Simulation summary

* α-cristobalite SiO2 (101) with silanol number αOH = 4.9 nm⁻² (single silanols), Si atom (in C2H7O3Si; bonded to O and 2 C, and to O of the surface) of the adsorbed product of the step O-SiHMe2* + O3 → O-SiMe2(OOOH)* (earlier: SiH2Me2 binds at O-H and loses H as H2), 0.61 nm⁻² coverage: r2SCAN+rVV10 (remark: the product may have lower forms) silicon–oxygen bond length 1.68 Å, silicon–carbon bond length 1.84 Å, adsorbate–substrate bond distance d(Si–O) 1.65 Å, height h above the top non-H atom of the adsorbate-free slab 1.3 Å
* clean (110) surface of tungsten, Si atom (in C5H13O2Si; bonded to 2 O and C, and to W of the surface) of reacted Si(nPr)(OMe)3 (split into C5H13O2Si (on W) and CH3O (on W)), 0.67 nm⁻² coverage: r2SCAN+rVV10 (remark: other products may be lower) silicon–oxygen bond length 1.74 Å, silicon–carbon bond length 1.88 Å, adsorbate–substrate bond distance d(Si–W) 2.52 Å, height h above the top non-H atom of the adsorbate-free slab 2.2 Å
* NH2- and NH-covered beta-phase Si3N4(0001) (6.0 and 6.0 per nm², respectively), Si atom (in a molecule with no bond to the surface; bonded to 3 O and C) of intact adsorbed SiPh(OMe)3, 0.67 nm⁻² coverage: r2SCAN+rVV10 silicon–oxygen bond length 1.63 Å, silicon–carbon bond length 1.85 Å, height h above the top non-H atom of the adsorbate-free slab 3.5 Å